DFT results

[OFR2] hexagonal Sb2Te (P-3m1), I substituting for Te (6-fold site), 1 in 12 (remark: doubtful: it includes the strain energy of another functional's geometry): ΔE_sub = 0.21 eV
[PET-OMat-S (machine-learned potential)] lanthanum diselenide (C2/m, #12), As_Se (next to 4 La and 1 Se), 1/16 substitution (remark: doubtful: the cells may differ in a second way, such as a distortion that only some of them made, so their differences needn't come from the stated change): ΔE_sub = 1.57 eV
[r2SCAN+SOC] As1 Cu3 S4 (P-43m, #215), W_Cu, 1/12 substitution (remark: doubtful: it includes the strain energy of another functional's geometry): ΔE_sub = 0.29 eV
[SevenNet-0 (machine-learned potential)] Co3 Sn2 Ti2 (R3m, #160), Al_Co (site 2 of 3), 1/12 substitution: ΔE_sub = 0.89 eV
[MACE-MPA-0 (machine-learned potential)] chalcopyrite-type zinc tin antimonide, Li_Zn, 1/8 substitution: ΔE_sub = -0.30 eV
[WC] SrMgPdGe2 (I-4m2), Ag substituting for Pd, 1 in 5 (remark: doubtful: it includes the strain energy of another functional's geometry): ΔE_sub = 0.60 eV
[PBEsol] Pt1 Si1 Zr1 (Pnma, #62), In_Si, 1/8 substitution: ΔE_sub = 2.28 eV
[LDA] Ba2 O6 Ru1 Sr1 (R-3, #148), F_O, 1/18 substitution (remark: not the ground state; doubtful: it includes the strain energy of another functional's geometry): ΔE_sub = -2.02 eV
[SevenNet-0 (machine-learned potential)] Al2 C2 Cr1 Hf3 (P3m1, #156), B_C (next to 3 Cr and 3 Hf), 1/8 substitution: ΔE_sub = -0.22 eV
[PBEsol] Au13In3 (P-6m2), Mg substituting for In (site 1 of 2), 1 in 6 (remark: doubtful): ΔE_sub = -1.12 eV
[PBEsol] CaZnAl (C2/m), Mg substituting for Zn, 1 in 12: ΔE_sub = 0.41 eV
[SevenNet-0 (machine-learned potential)] B1 Rb1 S3 (P21/c, #14), Ba_Rb, 1/8 substitution: ΔE_sub = -1.69 eV
[r2SCAN+SOC] Cu4 Ga6 La1 (P-6m2, #187), Si_Ga (12-fold site), 1/18 substitution (remark: doubtful: it includes the strain energy of another functional's geometry): ΔE_sub = 0.59 eV
[PBEsol] Mg2TiSiN4 (Pmn21), O substituting for N (site 1 of 3), 1 in 16: ΔE_sub = -1.60 eV
[PBEsol] LaScGeO5 (C2/c), Ba substituting for La, 1 in 4: ΔE_sub = 3.74 eV
[r2SCAN+rVV10] Pt2 S3 Se5 V2 (P1, #1), Sb_V (next to 3 S and 3 Se), 1/4 substitution: ΔE_sub = 2.23 eV